Calculations on Au$_{2}$CuIn$_{4}$ (R-3m) with HISS yield a theoretical energy gap of 0.00 eV.

With DFT-LDA, we obtain for AgC$_{4}$N$_{3}$ (Ima2) a theoretical energy gap of 3.31 eV.

With HSE06+D3, we obtain for In$_{2}$Te$_{3}$ (Cmc2$_{1}$) (biaxially strained by +1% in the (001) plane, cell otherwise fixed) a theoretical energy gap of 0.80 eV. In the lab, unstrained In2Te3 (α, F-43m) shows a band gap of 1.2 eV (0 K).

Calculations on Pb$_{2}$Lu$_{2}$O$_{5}$ (P4/mmm) (lattice parameters set to Ba$_{2}$Lu$_{2}$O$_{5}$ values) with HSE06 hybrid DFT yield a theoretical energy gap of 1.41 eV.

With r2SCANh, we obtain for Rb$_{4}$BeAsP (R3m) (lattice parameters set to Cs$_{4}$BeAsP values) a theoretical energy gap of 1.31 eV.

With rev-vdW-DF2, we obtain for α-HgS (biaxially strained by +1.5% in the (11-20) plane, cell otherwise fixed) (remark: doubtful: two programs disagree under rev-vdW-DF2) a theoretical energy gap of 1.39 eV. When unstrained HgS (hexagonal, P3121) is measured, the band gap is 2.0 eV (300 K).

With HSE06 hybrid DFT, we obtain for HfSiO4 (Cmmm) (+1.2% biaxial strain in the (010) plane) a theoretical energy gap of 3.50 eV. When unstrained HfSiO4 (amorphous) is measured, the band gap is 6.0 eV.

Calculations on CO$_{2}$ (P4$_{2}$/mnm) (P41212 starting geometry) with GW (G0W0 from r2SCAN) yield a theoretical energy gap of 10.70 eV.